{"formula": "hydroxylated α-Al2O3(0001), with 5.1 terminal OH and 5.1 bridging OH per nm²", "case": "reaction O-H* + WF6 → O-WF5* + HF (first ligand exchange), 1.37 nm² cell", "xc": "RPBE//r2SCAN+rVV10", "remark": "not checked against measurements", "E(pre-reaction complex) − E(surface) − E(gas-phase reactant) [eV]": 0.23, "energy of the separated products relative to the separated reactants [eV]": 0.14, "energy change on going from infinitely separated reactants to surface-bound products, before any desorb [eV]": -0.34, "energy change on desorption of the product molecule (adsorbed → gas) [eV]": 0.48}
{"formula": "a-In2O3", "case": "reaction In-O + HCl → In-Cl + H-O of one molecule with one In-O bond, lowest found in a search over such bonds", "xc": "PBE0-D3(BJ) on r2SCAN+rVV10 geometries", "remark": "the same calculation in r2SCAN+rVV10 missed its lab check on reaction energies; a learned potential made the glass; the search is unsure in glasses with a metal; the attacked bond doesn't fully break", "E(product) − E(empty glass) − E(free molecule) [eV]": -0.81}
{"formula": "single molybdenum adatom at the B-type step edge, with its triangular microfacet, on magnesium (0001)", "xc": "transition-state theory on r2SCAN+rVV10", "remark": "this method missed its lab check on barriers; the adatom is metastable, as it's lower once it enters or rearranges the surface; functionals disagree on its spin; the prefactor is assumed, and may be tenfold off; only a scale, as the barrier is under 3 kT", "rate constant k(25 °C) per path for descent of the step by the exchange mechanism [s⁻¹]": 4.2e+11, "rate constant k(100 °C) per path for descent of the step by the exchange mechanism [s⁻¹]": 5e+11, "rate constant k(250 °C) per path for descent of the step by the exchange mechanism [s⁻¹]": 6.1e+11, "rate constant k(400 °C) per path for descent of the step by the exchange mechanism [s⁻¹]": 6.8e+11}
{"formula": "single tin adatom at the B-type step edge, with its triangular microfacet, on zinc (0001)", "xc": "transition-state theory on PBEsol with r2SCAN+rVV10's prefactor", "remark": "the same calculation in r2SCAN+rVV10 missed its lab check on barriers; the prefactor is assumed, and may be tenfold off", "rate constant k(25 °C) per path for descent of the step by the exchange mechanism [s⁻¹]": 1.4e+08, "rate constant k(100 °C) per path for descent of the step by the exchange mechanism [s⁻¹]": 8.8e+08, "rate constant k(250 °C) per path for descent of the step by the exchange mechanism [s⁻¹]": 7.3e+09, "rate constant k(400 °C) per path for descent of the step by the exchange mechanism [s⁻¹]": 2.4e+10}
{"formula": "the reaction Zr(N(CH3)2)(Cp)* → Zr(N(CH3)2)* + (Cp)* on Al-terminated D023-ZrAl3(110)", "xc": "RPBE//rev-vdW-DF2", "activation energy (Ea) relative to the adsorbed reactant state [eV]": 1.80}
{"formula": "monoclinic ZrO2", "case": "Sc-on-Zr substitution adjacent to an O monovacancy, charge +1, on the O site with 3 Zr at 2.05 to 2.16 Å", "xc": "r²SCAN", "remark": "such values missed their lab check", "initial-state O 1s core-level binding energy shift relative to the pristine crystal for an atom 2.0 Å from the defect center [eV]": 0.24, "initial-state O 1s core-level binding energy shift relative to the pristine crystal for an atom 2.1 Å from the defect center [eV]": -0.05, "initial-state O 1s core-level binding energy shift relative to the pristine crystal for an atom 2.3 Å from the defect center [eV]": -0.02, "initial-state O 1s core-level binding energy shift relative to the pristine crystal for an atom 2.4 Å from the defect center [eV]": 0.02, "initial-state O 1s core-level binding energy shift relative to the pristine crystal for an atom 2.9 Å from the defect center [eV]": 0.39, "initial-state O 1s core-level binding energy shift relative to the pristine crystal for an atom 3.0 Å from the defect center [eV]": 0.09}
{"formula": "•As≡Ga3 dangling bond with an added Cl, near the interface of HfO2 on GaAs(110)", "case": "1.1 Å into the GaAs from interface 2, the lower (110) face of GaAs against HfO2", "xc": "HISS", "remark": "one site in one model; shallow levels aren't counted; a lower structure may be missing; the passivant doesn't stay bonded at the defect; the defect moves or rebonds away from this site; its depth differs with its charge", "equilibrium charge state with EF = E_VBM of GaAs [e]": -1, "most stable defect charge when the Fermi energy is at the bottom of the GaAs conduction band [e]": -2}
{"formula": "gas-phase exchange reaction Sn(N(CH3)2)4 + SiH2Cl2 → Sn(N(CH3)2)3Cl + SiH2ClN(CH3)2", "xc": "ωB97X-D3(BJ)", "r_Sn–Cl (new bond in product 1) [Å]": 2.35, "BO_Mayer(Sn–Cl) of the new bond in product 1": 0.95, "first product's Hirshfeld charge on tin [e]": 0.64, "length of the new silicon–nitrogen bond in the second reaction product [Å]": 1.70, "MBO(Si–N) for the new bond in the second product": 1.21, "Hirshfeld atomic charge of Si in the second reaction product [e]": 0.36}